Computed values

| formula | case | method | remark | result |
|---|---|---|---|---|
| Sc(0001)–tetragonal zirconia-type HfO$_2$(101) interface | - | r2SCAN+rVV10 | - | interfacial spacing d 1.07 Å |
| Ni$_3$Sn$_4$(100)/CaO$_2$(001) interface | - | r2SCAN+rVV10 with HSE06 band edges | this method failed a lab check: a barrier's change between two metals on one substrate | Schottky barrier Φ$_n$ 3.29 eV; Schottky barrier Φ$_p$ 1.82 eV |
| 3C-SiC(110) covered by PtAl$_2$ | - | r2SCAN meta-GGA | - | interfacial energy 1.69 J m⁻² |
| SiO$_2$(amorphous)/HfO$_2$(largely crystalline) with a layer of 75% Ta–25% Al mixed oxide | - | r2SCAN meta-GGA | a learned potential made the glass | shift in threshold voltage 0.017 V; extra thickness 2.984 Å; energy per cation relative to the crystalline oxide 0.261 eV |
| amorphous BeO/WS$_2$ monolayer | - | r2SCAN meta-GGA | a learned potential made the glass; this method failed its lab check | insulator mass density ρ 2.383 g/cm3; optical dielectric constant of the insulator 2.650 |
| Mg(0001) on YF3(001) (β-YF3 structure) | - | r2SCAN+rVV10 | this method failed a lab check: a work of adhesion's change between two substrates | ideal work of separation (W$_{sep}$) 0.60 J m⁻²; work of adhesion W$_{ad}$ (at most 2γ_metal) 0.60 J m⁻²; contact angle 95 degrees |
| ZnSiAs$_2$(101) on a ZnGeP$_2$(101) substrate, lattice match 2 | - | r2SCAN+rVV10 | not checked against measurements | VBM of ZnSiAs$_2$ relative to ZnGeP$_2$ 0.23 eV; CBM of ZnSiAs$_2$ relative to ZnGeP$_2$ 0.16 eV |
| amorphous Mg$_{0.9}$Hf$_{0.1}$O$_{1.1}$/WSe$_2$ monolayer | - | dielectric-dependent PBE0 | a learned potential made the glass; this method failed its lab check | calculated band gap of the dielectric 5.853 eV |
| KTaO3/SrSn0.25Ti0.75O3 on SrTiO3(001) | - | a dielectric-dependent hybrid+SOC | - | VBM of KTaO$_3$ relative to SrSn$_{0.25}$Ti$_{0.75}$O$_3$ -0.233 eV; calculated energy gap of KTaO$_3$ 3.854 eV; calculated energy gap of SrSn$_{0.25}$Ti$_{0.75}$O$_3$ 3.813 eV |
| film of Ta(100) on trigonal SiO$_2$(01$\bar{1}$1) | - | r2SCAN+rVV10 | - | shortest interatomic distance across the interface 2.16 Å |
| Al$_x$Ga$_{1-x}$P (x = 0.8125)/Al$_{0.875}$Ga$_{0.125}$P$_{0.875}$Sb$_{0.125}$ heterostructure, (001) orientation, at the in-plane lattice constant of Al$_{0.1875}$Ga$_{0.8125}$P | - | HSE06+SOC | - | CBM of Al$_{0.875}$Ga$_{0.125}$P$_{0.875}$Sb$_{0.125}$ relative to Al$_{0.8125}$Ga$_{0.1875}$P -0.095 eV; VBM of Al$_{0.8125}$Ga$_{0.1875}$P relative to Al$_{0.875}$Ga$_{0.125}$P$_{0.875}$Sb$_{0.125}$ -0.559 eV; calculated energy gap of Al$_{0.8125}$Ga$_{0.1875}$P 2.217 eV; calculated energy gap of Al$_{0.875}$Ga$_{0.125}$P$_{0.875}$Sb$_{0.125}$ 1.563 eV |
| crystalline V$_3$NbC$_4$ electrode on amorphous HfO$_2$ | - | r2SCAN with HSE06 band edges | a learned potential made the glass; doubtful | Schottky barrier Φ$_p$ 3.47 eV |
| NiSi$_{0.5}$Ge$_{0.5}$(010) contact on Si$_{0.5}$Ge$_{0.5}$(001) with P at the Ge or Si site of the interface | incorporated dose: 1.62x10^14 at/cm2 | r2SCAN meta-GGA | an idealized interface; this method failed its lab check | ΔΦ$_{Bn}$ (doped − undoped) -0.02 eV |
| Pd$_{13}$Te$_3$(100)/LiF(100) interface | - | r2SCAN+rVV10 with HSE06 band edges | this method failed a lab check: a barrier's change between two metals on one substrate | Schottky barrier Φ$_n$ 6.41 eV; Schottky barrier Φ$_p$ 5.44 eV |
| Pnma LaScO3(100) on P4mm BaTiO3(110) | - | r2SCAN+rVV10 with HSE06 band edges | - | VBM of LaScO$_3$ relative to BaTiO$_3$ -0.20 eV; CBM of LaScO$_3$ relative to BaTiO$_3$ 2.36 eV |
| In$_x$Ga$_{1-x}$As (x = 0.75)/In$_x$Al$_{1-x}$As (x = 0.75) heterostructure, (001) orientation, at the in-plane lattice constant of In$_{0.75}$Al$_{0.25}$As | - | HSE06+SOC | - | CBM of In$_{0.75}$Al$_{0.25}$As relative to In$_{0.75}$Ga$_{0.25}$As 0.312 eV; VBM of In$_{0.75}$Ga$_{0.25}$As relative to In$_{0.75}$Al$_{0.25}$As 0.123 eV; calculated energy gap of In$_{0.75}$Ga$_{0.25}$As 0.415 eV; calculated energy gap of In$_{0.75}$Al$_{0.25}$As 0.851 eV |